Q: What does DFT (PBEsol) give for monoclinic Sn2Cd2SeTe3 (Pm)?
A: The transverse sound velocity vt of the polycrystalline aggregate is 1.445 km/s and the elastic Debye temperature θD is 151.5 K.

Task: estimate the DFT (r2SCAN) result for PdAu (Pmma).
Answer: transverse sound velocity vt of the polycrystalline aggregate 1.653 km/s and elastic Debye temperature θD 219.3 K

Task: estimate the PET-MAD-S 1.6 (machine-learned potential) result for monoclinic Y2Cu2Te3S (Cm).
Answer: transverse sound velocity vt of the polycrystalline aggregate 2.260 km/s and elastic Debye temperature θD 253.9 K

Q: What does DFT (PBEsol) give for tetragonal BaMn2SbAs (I4mm) (remark: not the ground state)?
A: The transverse sound velocity vt of the polycrystalline aggregate is 2.391 km/s and the elastic Debye temperature θD is 285.3 K.

Task: estimate the hybrid DFT (HSE06) result for AgRuAu2 (I-4m2).
Answer: transverse sound velocity vt of the polycrystalline aggregate 1.458 km/s and elastic Debye temperature θD 191.2 K

Q: What does DFT (PBEsol) give for monoclinic Na2ZnSnSe2S2 (C2)?
A: The transverse sound velocity vt of the polycrystalline aggregate is 1.313 km/s and the elastic Debye temperature θD is 149.1 K.

Task: estimate the DFT (PBEsol) result for MgZn2SSe2 (Cmc21).
Answer: transverse sound velocity vt of the polycrystalline aggregate 2.344 km/s and elastic Debye temperature θD 277.4 K

Task: estimate the DFT (PBEsol) result for RbGaBr2Cl (P-1).
Answer: transverse sound velocity vt of the polycrystalline aggregate 0.978 km/s and elastic Debye temperature θD 100.2 K

Q: What does hybrid DFT (HSE06) give for tetragonal InAl4P5 (I-4m2)?
A: The transverse sound velocity vt of the polycrystalline aggregate is 4.019 km/s and the elastic Debye temperature θD is 479.1 K.

Task: estimate the DFT (PBEsol) result for orthorhombic Rb2Li2HfSe4 (C222).
Answer: transverse sound velocity vt of the polycrystalline aggregate 1.508 km/s and elastic Debye temperature θD 162.6 K

Q: What does SevenNet-l3i5 (machine-learned potential) give for triclinic Ta4Hf3NbC4 (P1)?
A: The transverse sound velocity vt of the polycrystalline aggregate is 2.506 km/s and the elastic Debye temperature θD is 339.6 K.

Q: What does DFT (LDA) give for Sc2S2Se (Immm)?
A: The transverse sound velocity vt of the polycrystalline aggregate is 3.270 km/s and the elastic Debye temperature θD is 390.1 K.

Q: What does DFT (PBEsol) give for tetragonal Al3P2As (I-4m2)?
A: The transverse sound velocity vt of the polycrystalline aggregate is 3.918 km/s and the elastic Debye temperature θD is 468.9 K.

Task: estimate the HISS result for triclinic ZnAlGaSe2STe (P1).
Answer: transverse sound velocity vt of the polycrystalline aggregate 2.443 km/s and elastic Debye temperature θD 276.4 K

Q: What does DFT (r2SCAN) give for monoclinic Sc2AlN3 (P2/m)?
A: The transverse sound velocity vt of the polycrystalline aggregate is 6.350 km/s and the elastic Debye temperature θD is 952.8 K.

Task: estimate the hybrid DFT (HSE06) result for monoclinic Al4PAs3 (C2/m).
Answer: transverse sound velocity vt of the polycrystalline aggregate 3.369 km/s and elastic Debye temperature θD 430.3 K

Q: What does MACE-MPA-0 (machine-learned potential) give for tetragonal MnCuFe2Pt2Ni6 (I4mm)?
A: The transverse sound velocity vt of the polycrystalline aggregate is 2.690 km/s and the elastic Debye temperature θD is 387.7 K.

Task: estimate the DFT (PBEsol) result for B19 MoRh (Pmma).
Answer: transverse sound velocity vt of the polycrystalline aggregate 3.613 km/s and elastic Debye temperature θD 494.2 K

Task: estimate the PET-MAD-S 1.6+D3(BJ) (machine-learned potential) result for cubic SrCaRuH6 (F-43m).
Answer: transverse sound velocity vt of the polycrystalline aggregate 3.215 km/s and elastic Debye temperature θD 475.8 K

Task: estimate the DFT (PBEsol) result for Ag4TeSe (P21).
Answer: transverse sound velocity vt of the polycrystalline aggregate 1.332 km/s and elastic Debye temperature θD 163.7 K

Q: What does EAM (force field) give for hexagonal Ti2CuAg3 (P-6m2)?
A: The transverse sound velocity vt of the polycrystalline aggregate is 1.896 km/s and the elastic Debye temperature θD is 248.1 K.

Task: estimate the MACE-MPA-0 (machine-learned potential) result for tetragonal ZnInGaSe4 (I-4).
Answer: transverse sound velocity vt of the polycrystalline aggregate 1.991 km/s and elastic Debye temperature θD 220.0 K

Task: estimate the DFT (PBEsol) result for monoclinic RbMgAuSe2 (P2/c) (remark: doubtful: it relaxed to a cell whose proportions differ from the given one's by over 8%).
Answer: transverse sound velocity vt of the polycrystalline aggregate 1.145 km/s and elastic Debye temperature θD 127.1 K

Q: What does hybrid DFT (HSE06) give for Rb2AcLaSe4 (P2/m)?
A: The transverse sound velocity vt of the polycrystalline aggregate is 1.947 km/s and the elastic Debye temperature θD is 195.9 K.